DFT results

Formula	Theory	Remark	D_0 [eV]
SiBrI + H channel of gas-phase SiHBrI dissociation	CCSD(T)//ωB97X-D3(BJ)	not checked against measurements	2.06